DFT results

## LaNbO4 in I41/a, Ge substituting for Nb, 1 in 8
r2SCAN+rVV10 results
substitution energy: 6.35 eV

## MgY₂Pd₃Al₄ in P4̄m2, No. 115, neutral Al vacancy (V_Al) (site 1 of 3), 30-atom supercell
HSE06 hybrid DFT results
density of states within about 0.4 eV of the Fermi energy: 0.449 states/eV per atom

## W₈Ru in I4/mmm, No. 139
PET-MAD-S 1.6 (machine-learned potential) results
G_H: 128.1 GPa
isotropic Young's modulus in the Voigt–Reuss–Hill (VRH) scheme: 327.7 GPa
c11: 424.6 GPa
c12: 161.5 GPa
c13: 157.9 GPa
c33: 426.2 GPa

## zirconium germanate (ZrGeO₄) in I4₁/amd, No. 141
SCAN+rVV10 results
formation energy per atom: -2.89 eV atom⁻¹

## (010)-oriented PtPd₅GeSi₂ surface in Amm2, No. 38, film thickness 16.7 Å
HSE06 hybrid DFT results
remark: doubtful: it includes the strain energy of another functional's geometry
surface energy per unit area: 1.45 J m⁻²

## MgLaGa2Al in I-4m2, neutral Ga vacancy, 25-atom cell, from the pure elements
r2SCAN+SOC results
remark: doubtful: it includes the strain energy of another functional's geometry
E_form: 1.06 eV

## parkerite-type Rh₃Bi₂Se₂, P atom occupying a Se lattice site (P_Se), on 1 of 8 sublattice sites
r2SCAN meta-GGA results
density of states within about 0.4 eV of the Fermi energy: 0.472 states/eV per atom

## ordered Ag₂Sn₀.₅Si₀.₅STe₂ in Cm, No. 8
DFT (PBEsol) results
V/N: 27.4 Å³/atom

## chromia (Cr₂O₃) in Immm, No. 71, (010) surface plane, film thickness 3.9 Å
PBEsol+U results
remark: not the ground state
VBM depth below vacuum: 5.05 eV

## Cu3Au-type Pd₃Sn, Fe atom occupying a Pd lattice site (Fe_Pd), on 1 of 24 sublattice sites
DFT (PBEsol) results
remark: doubtful: the moment doesn't fit the electron count, so bands are partly filled on this k-mesh
theoretical HOMO-LUMO energy gap ΔE_HL: 0.000 eV

## ilmenite-type zinc metagermanate, Sn atom occupying a Zn lattice site (Sn_Zn), on 1 of 8 sublattice sites
HSE06 hybrid DFT results
substitution energy: 3.16 eV

## Sr6Rh2Ag in P-31m, Pd substituting for Rh, 25% Pd
DFT (PBEsol) results
density of states within about 0.4 eV of the Fermi energy: 0.572 states/eV per atom

## InGaAl₄As₆ in Pm, No. 6
r2SCAN meta-GGA results
lattice parameter a: 7.043 Å
unit-cell parameter b: 4.060 Å
unit-cell edge length c: 9.950 Å

## MoNi₂Si₃ in R3m, No. 160, As atom occupying a Si lattice site (As_Si) (site 2 of 3), on 1 of 12 sublattice sites
DFT (PBEsol) results
density of states within about 0.4 eV of the Fermi energy: 0.504 states/eV per atom

## MgO in Ibam, neutral H interstitial, 48-atom cell, Mg-rich
LAK results
remark: doubtful: it includes the strain energy of another functional's geometry
E_form: 2.68 eV

## NiAuSn₄ in P4/mmm, No. 123, neutral Sn on the Au site (Sn_Au), 24-atom supercell, referenced to the pure elements
r2SCAN meta-GGA results
E_form: 1.44 eV

## (101̄0)-oriented AlNbC₂ surface in R3̄m, No. 166, film thickness 9.0 Å
HSE06 hybrid DFT results
remark: doubtful: it includes the strain energy of another functional's geometry
surface energy per unit area: 3.26 J m⁻²

## Hf₂Sn in I4/mcm, No. 140
DFT (PBEsol) results
c44: 82.43 GPa
Hill-averaged Poisson ratio: 0.267
speed of sound (longitudinal, polycrystalline): 4.207 km s⁻¹
aggregate shear-wave velocity V_S: 2.373 km s⁻¹
Debye temperature from elastic constants: 282.6 K

## Cu₃In₇ in Im3̄m, No. 229, neutral Cu on the In site (Cu_In) (4-fold site), Cu-rich limit, 40-atom supercell
HSE06 hybrid DFT results
remark: doubtful: it includes the strain energy of another functional's geometry
E_form: 0.30 eV

## ordered PbS₀.₇₅Se₀.₁₂₅Te₀.₁₂₅ in P2/m, No. 10
r2SCAN+rVV10 results
theoretical maximum gap around the Fermi energy: 0.495 eV
theoretical HOMO-LUMO energy gap ΔE_HL: 0.495 eV

## tin(II) monofluorophosphate (SnPO₃F) in P2₁/c, No. 14, freestanding sheet, 1 layer thick
rVV10 results
cleaving energy: 0.36 J m⁻²

## BaYAgSSe₂ in Cmcm, No. 63, Bi atom occupying a Se lattice site (Bi_Se), on 1 of 12 sublattice sites
DFT (PBEsol) results
remark: doubtful
total magnetization of the cell: 0.247 μ_B
maximum local spin moment: 0.060 μ_B

## BaCaAuO2Cl in P2/m
r2SCAN meta-GGA results
hole effective mass m_h* harmonically averaged over directions: 2.943 m_e
G_H: 18.76 GPa
isotropic Young's modulus in the Voigt–Reuss–Hill (VRH) scheme: 49.99 GPa
excess enthalpy over a mechanical mixture of R3̄m Ba₂AuO₂Cl and R3̄m Ca₂AuO₂Cl: 35.60 meV atom⁻¹
Hill-averaged Poisson ratio: 0.333
speed of sound (longitudinal, polycrystalline): 3.700 km s⁻¹

## Sc₂Ni₁₂P₇ in P6̄, No. 174, neutral Sc vacancy (V_Sc) (18-fold site), 42-atom supercell, referenced to the pure elements
DFT (PBEsol) results
E_form: 3.79 eV